Computed values

Crystal & Symmetry & Case & Theory & Adsorption energy of S by a learned potential, on a structure that it relaxed and DFT didn't [eV] \\
\hline
ZnCo$_5$Mn$_4$ (001) surface & P4/mmm & slab: large & learned potential, on a structure that it relaxed and DFT didn't & -3.04 \\